HgCd2S3 (space group Imm2) | DFT-HSE06 | calculated least direct gap: 1.48 eV